DFT results

r2SCAN linear response, mean field predicts that Fe₂MnO₆Tc (Pc, #7) (transition: Néel) has a linear-response MFA antiferromagnetic transition temperature T_N of 932 K. PBE+U linear response, mean field predicts that CoF₃He (I4/mcm, #140) (transition: Néel) has a linear-response MFA antiferromagnetic transition temperature T_N of 699 K. r2SCAN linear response gives CuFFeH₂O₃ (Cc, #9) (transition: Néel) a linear-response MFA antiferromagnetic transition temperature T_N of 664 K, a linear-response Curie–Weiss temperature Θ_CW of -669 K, a magnon bandwidth from linear-response theory of 127 meV and a spin-wave velocity (linear response) of 36.2 km/s. r2SCAN linear response, mean field gives CaFe₂S₄ (I422, #97) a linear-response MFA antiferromagnetic transition temperature T_N of 1834 K. r2SCAN linear response, mean field gives sodium iron arsenide (NaFeAs) (P4/nmm, #129) (transition: Néel) a linear-response MFA antiferromagnetic transition temperature T_N of 337 K. r2SCAN linear response, mean field predicts that F₆RaV₂ (P6₃/mmc, #194) (transition: Néel) has a linear-response MFA antiferromagnetic transition temperature T_N of 785 K. PBE+U linear response, mean field predicts that BaMn₂N₂ (I4/mmm, #139) (transition: Néel) has a linear-response MFA antiferromagnetic transition temperature T_N of 2024 K. r2SCAN linear response, mean field gives CoScSn (P4₂/mmc, #131) (transition: Néel) a linear-response MFA antiferromagnetic transition temperature T_N of 502 K. r2SCAN linear response, mean field predicts that Br₃ClK₂Ni (Immm, #71) has a linear-response MFA antiferromagnetic transition temperature T_N of 542 K. PBE+U linear response, mean field gives Br₃CoTl (R3̄c, #167) (transition: Néel) a linear-response MFA antiferromagnetic transition temperature T_N of 251 K. r2SCAN linear response, mean field predicts that CdCuO₂ (Pmma, #51) has a linear-response MFA antiferromagnetic transition temperature T_N of 405 K. r2SCAN linear response, mean field gives Ba₂O₇Ru₂ (C2, #5) (transition: Néel) a linear-response MFA antiferromagnetic transition temperature T_N of 656 K. r2SCAN linear response, mean field predicts that Sr2CoO2Cl2 (I4/mmm) has a linear-response MFA antiferromagnetic transition temperature T_N of 372 K. r2SCAN+U linear response gives orthorhombic LaFeO3 (Pnma) (transition: Néel) a linear-response MFA antiferromagnetic transition temperature T_N of 776 K, a linear-response Curie–Weiss temperature Θ_CW of -714 K, a magnon bandwidth from linear-response theory of 87 meV and a spin-wave velocity (linear response) of 30.5 km/s. Experimentally, it has a Curie-Weiss temperature of -2000 K (very approximate, Curie-Weiss law poorly obeyed). r2SCAN linear response, mean field gives Cl₆Cs₂MnSn (Fm3̄m, #225) (transition: Néel) a linear-response MFA antiferromagnetic transition temperature T_N of 11 K. r2SCAN linear response, mean field predicts that KMn₄Sb₃ (P4/mmm, #123) (transition: Néel) has a linear-response MFA antiferromagnetic transition temperature T_N of 695 K. r2SCAN linear response, mean field gives CuInMnTe₃ (Cm, #8) a linear-response MFA antiferromagnetic transition temperature T_N of 103 K. r2SCAN linear response, mean field gives rock salt cobalt(II) oxide a linear-response MFA antiferromagnetic transition temperature T_N of 490 K. r2SCAN linear response, mean field gives O₄V₃ (I4₁md, #109) (transition: Néel) a linear-response MFA antiferromagnetic transition temperature T_N of 745 K. PBE+U linear response, mean field predicts that IrMnNa₂O₆ (R3, #146) (transition: Néel) has a linear-response MFA antiferromagnetic transition temperature T_N of 495 K. r2SCAN linear response gives gamma-LiFeO2 (I41/amd) a linear-response MFA antiferromagnetic transition temperature T_N of 716 K. PBE linear response, mean field gives Mn2Th4As3N4 (I4/mmm) (transition: Néel) a linear-response MFA antiferromagnetic transition temperature T_N of 895 K. r2SCAN linear response, mean field predicts that Cl₅K₂Mn (P4/mmm, #123) (transition: Néel) has a linear-response MFA antiferromagnetic transition temperature T_N of 280 K. PBE+U linear response, mean field predicts that Co₂PtS₃ (P4̄m2, #115) (transition: Néel) has a linear-response MFA antiferromagnetic transition temperature T_N of 317 K. r2SCAN linear response, mean field gives F₆K₂NiPd (P4/mmm, #123) a linear-response MFA antiferromagnetic transition temperature T_N of 899 K. r2SCAN linear response, mean field gives Cl₉Fe₂K₃ (C2, #5) (transition: Néel) a linear-response MFA antiferromagnetic transition temperature T_N of 265 K. r2SCAN+U linear response gives CsFeO₂ (I4̄2d, #122) (transition: Néel) a linear-response MFA antiferromagnetic transition temperature T_N of 1270 K, a linear-response Curie–Weiss temperature Θ_CW of -1231 K, a magnon bandwidth from linear-response theory of 141 meV and a spin-wave velocity (linear response) of 45.0 km/s. r2SCAN linear response, mean field gives sodium ferrite (NaFeO₂) (Pna2₁, #33) (transition: Néel) a linear-response MFA antiferromagnetic transition temperature T_N of 1437 K. r2SCAN linear response, mean field predicts that CCuKLaO₅ (P4bm, #100) has a linear-response MFA antiferromagnetic transition temperature T_N of 324 K. r2SCAN linear response, mean field predicts that BaFe₄O₇ (P6₃/m, #176) has a linear-response MFA antiferromagnetic transition temperature T_N of 1355 K. r2SCAN linear response, mean field gives K2NiF4-type La₂NiO₄ (transition: Néel) a linear-response MFA antiferromagnetic transition temperature T_N of 595 K. r2SCAN linear response, mean field predicts that Co₂Cs₃Fe₃O₁₀ (P2₁2₁2, #18) has a linear-response MFA antiferromagnetic transition temperature T_N of 2075 K.